First-principles data

According to r²SCAN+rVV10, CsBiHg2Br8 [P-1] has a band center ε_5d − E_VBM of occupied Hg states of -5.78 eV, a n(Br 4p) per atom summed over filled states of 5.5 and a band center ε_4p − E_VBM of occupied Br states of -1.57 eV.
According to r²SCAN+rVV10, Ag3PaCl8 [C222] has a band center ε_3p − E_VBM of occupied Cl states of -2.91 eV.
According to r²SCAN+rVV10, RbTlAgCl6 [C2] has a band center ε_4d − E_VBM of occupied Ag states of -3.09 eV, a n(Cl 3p) per atom summed over filled states of 5.5 and a band center ε_3p − E_VBM of occupied Cl states of -1.91 eV.
According to r²SCAN+rVV10, Cs2NaGdI6 [Fm-3m] has a band center ε_5p − E_VBM of occupied I states of -1.19 eV.
At the r²SCAN+rVV10 level, RbLaMgBr6 [P-31c] shows a band center ε_4p − E_VBM of occupied Br states of -0.90 eV.
According to r²SCAN+rVV10, Cs3Ge2Br7 [I4/mmm] has a band center ε_4p − E_VBM of occupied Br states of -3.02 eV.
According to r²SCAN+U+rVV10, MnIn2I4 [P2_1/m] has a band center ε_5p − E_VBM of occupied I states of -2.22 eV.
According to r²SCAN+rVV10, K3TlBr4 [I4/mmm] has a band center ε_4p − E_VBM of occupied Br states of -1.88 eV.
At the r²SCAN+U level, Cs2CuPuI6 [C2/m] shows a band center ε_5f − E_VBM of occupied Pu states of -1.19 eV, a n(I 5p) per atom summed over filled states of 5.4 and a band center ε_5p − E_VBM of occupied I states of -2.01 eV.
At the r²SCAN+rVV10 level, Na3Sc2UTe6 [C2/m] shows a band center ε_5s − E_VBM of occupied Te states of -11.32 eV, a n(Te 5p) per atom summed over filled states of 4.8 and a band center ε_5p − E_VBM of occupied Te states of -2.91 eV.
According to r²SCAN+rVV10, K3CuP2S7 [P2_1/c] has a band center ε_3p − E_VBM of occupied S states of -2.65 eV.
According to r²SCAN+rVV10, RbTlSe [P2_1/m] has a band center ε_4p − E_VBM of occupied Se states of -1.49 eV.
According to r²SCAN+rVV10, LiCa2PuTe4 [P2/m] has a band center ε_5p − E_VBM of occupied Te states of -2.00 eV.
At the r²SCAN+rVV10 level, Tl6AtBr5 [C2/m] shows a band center ε_4p − E_VBM of occupied Br states of -2.14 eV.
According to r²SCAN+rVV10, Cs2Li2PaS4 [C2/m] has a band center ε_3p − E_VBM of occupied S states of -3.28 eV.
According to r²SCAN, RbTl(SH)2 [I4/m] has a band center ε_1s − E_VBM of occupied H states of -4.51 eV, a n(S 3p) per atom summed over filled states of 4.8 and a band center ε_3p − E_VBM of occupied S states of -1.73 eV.
At the r²SCAN+rVV10 level, K2Ge3Cl8 [C2/m] shows a band center ε_3p − E_VBM of occupied Cl states of -2.39 eV.
According to r²SCAN, Cu2InVS4 [Ama2] has a band center ε_3d − E_VBM of occupied V states of -2.87 eV, a n(S 3p) per atom summed over filled states of 4.6 and a band center ε_3p − E_VBM of occupied S states of -3.29 eV.
According to r²SCAN+rVV10, RbTl4Cl5 [Immm] has a band center ε_3p − E_VBM of occupied Cl states of -2.09 eV.
According to r²SCAN+rVV10, Al2SeSBr2 [Cm] has a band center ε_4p − E_VBM of occupied Br states of -1.56 eV.
At the r²SCAN+rVV10 level, Sr5Sn2As6 [Pbam] shows a band center ε_4p − E_VBM of occupied As states of -1.90 eV.
According to r²SCAN+rVV10, In2SbAs [I-42d] has a band center ε_5p − E_VBM of occupied Sb states of -2.38 eV, a n(As 4s) per atom summed over filled states of 1.5, a band center ε_4s − E_VBM of occupied As states of -10.84 eV, a n(As 4p) per atom summed over filled states of 3.7 and a band center ε_4p − E_VBM of occupied As states of -2.79 eV.
At the r²SCAN+rVV10 level, LaCu3Te3 [R-3] shows a band center ε_5s − E_VBM of occupied Te states of -11.80 eV, a n(Te 5p) per atom summed over filled states of 4.6 and a band center ε_5p − E_VBM of occupied Te states of -3.44 eV.
At the r²SCAN+rVV10 level, Ra2Cu2PuS5 [C2/m] shows a band center ε_3p − E_VBM of occupied S states of -2.99 eV.